formula, space group, case, theory, remark, result
RhVNb2, "P42/mmc, tetragonal", "W substitutional on vanadium (W(V)), 1 out of 8", HSE06, -, density of states within about 0.4 eV of the Fermi level 0.649 states/eV per atom
MnAl6, Cmcm, "Si substituting for Al (site 1 of 3), 1 in 36", r²SCAN, -, density of states within about 0.4 eV of the Fermi level 0.297 states/eV per atom
AlCo2U2, "P4/mbm, tetragonal", "Fe substitutional on Co (Fe(Co)), 1 out of 12", r²SCAN, -, density of states within about 0.4 eV of the Fermi level 1.761 states/eV per atom
Ga5IrZr3, "P31m, trigonal", "Al substitutional on Ga (Al(Ga)) (12-fold site), 1 out of 15", BEEF-vdW, -, density of states within about 0.4 eV of the Fermi level 0.448 states/eV per atom
Ag5Pt, "P4/mmm, tetragonal", "neutral Ag vacancy (V(Ag)) (site 3 of 3), 24-site supercell", LDA, -, density of states within about 0.4 eV of the Fermi level 0.415 states/eV per atom
Cu2TaTiGe4, "P4mm, tetragonal", "neutral antisite Ta on the Cu sublattice (Ta(Cu)), 32-site supercell", AM05, -, density of states within about 0.4 eV of the Fermi level 0.333 states/eV per atom
CrMoW, "P3m1, trigonal", "neutral W vacancy (V(W)) (14-fold site), 36-site supercell", HSE06, -, density of states within about 0.4 eV of the Fermi level 0.472 states/eV per atom
VWNb2S8, "Pmm2, orthorhombic", "neutral antisite vanadium on the Nb sublattice (site 2 of 2), 24-site supercell", rVV10, -, density of states within about 0.4 eV of the Fermi level 0.521 states/eV per atom; spin polarisation near the Fermi level -8.99 %; net spin moment of the cell 3.4 μB; largest spin moment on one atom 1.086 μB
Ni3PdCo2Fe6, "P2/m, monoclinic", "neutral antisite Ni on the Fe sublattice (Ni(Fe)) (next to 3 Co, 4 Fe, 3 Ni and 2 Pd), 24-site supercell", HSE06, "doubtful: the cells may be in different spin or electronic states, so their differences needn't come from the stated change", density of states within about 0.4 eV of the Fermi level 0.300 states/eV per atom; spin polarisation near the Fermi level -37.51 %; net spin moment of the cell 47.09 μB
Al5PtCo2Ru2, "P4mm, tetragonal", "neutral Al vacancy (V(Al)) (site 1 of 5), 40-site supercell", GGA-PBEsol, -, density of states within about 0.4 eV of the Fermi level 0.557 states/eV per atom; largest spin moment on one atom 0.000 μB
Rh3W, "C2/m, monoclinic", "neutral N at an interstitial site (N(i)), 32-site supercell", SOGGA, -, density of states within about 0.4 eV of the Fermi level 0.769 states/eV per atom
Sr2Pd4CuSn3, P-4m2, "Pt substituting for Pd (site 1 of 3), 1 in 16", GGA-PBEsol, -, density of states within about 0.4 eV of the Fermi level 0.517 states/eV per atom